Simulation summary

Reacted HfI4 (split into HfI3 (on O) and I (on Si)) on amorphous SiO2 with a surface Si-CH3 density of 4.1 nm⁻² (coverage = 0.69/nm2) was studied in r²SCAN on r²SCAN+rVV10 geometries (remark: one small patch, and a learned potential made the glass; other products may be lower), where its vacuum level with the adsorbate relative to that of the adsorbate-free surface equals 0.63 eV.